First-principles data

r²SCAN+rVV10 gives the point defect Hg<sub>In</sub> in tetragonal InCuFe<sub>2</sub>Se<sub>4</sub> [I-42m, #121] (1 in 4) a calculated gap between the highest occupied and lowest unoccupied levels of 0.000 eV. HISS predicts that the point defect Va<sub>F</sub><sup>×</sup> (site 2 of 6) in triclinic CsSnGaF<sub>6</sub> [P1, #1] (27-atom cell) has a calculated gap between the highest occupied and lowest unoccupied levels of 2.558 eV and a total spin moment m<sub>s</sub> of the cell of 1 Bohr magnetons. DFT-HSE06 gives In substituting for B in Mg3BN3 [P4/mmm] (1 in 8) a calculated gap between the highest occupied and lowest unoccupied levels of 1.123 eV. DFT-HSE06 predicts that CuSnBi [F-43m] has a calculated gap between the highest occupied and lowest unoccupied levels of 0.000 eV. vdW-DF2 predicts that the point defect Hg<sub>Cd</sub> in rhombohedral Cd<sub>2</sub>Zn<sub>3</sub>O<sub>5</sub> [R-3m, #166] (1 in 8) has a calculated gap between the highest occupied and lowest unoccupied levels of 0.000 eV. r²SCAN+rVV10 gives Re substituting for Ag in AgAlTe2 [I-42d] (1 in 8) a calculated gap between the highest occupied and lowest unoccupied levels of 0.205 eV. DD-r²SCANH gives the point defect As<sub>S</sub> (2-fold site) in monoclinic NaH<sub>2</sub>S<sub>2</sub>O<sub>4</sub> [C2, #5] (1 in 8) a calculated gap between the highest occupied and lowest unoccupied levels of 4.700 eV, a total spin moment m<sub>s</sub> of the cell of 1 Bohr magnetons and a largest atomic spin magnetic moment of 0.393 Bohr magnetons. DFT-PBEsol predicts that the point defect Ga<sub>Hg</sub> in rhombohedral Cd<sub>3</sub>HgS<sub>2</sub>Se<sub>2</sub> [R3m, #160] (1 in 4) has a calculated gap between the highest occupied and lowest unoccupied levels of 0.000 eV.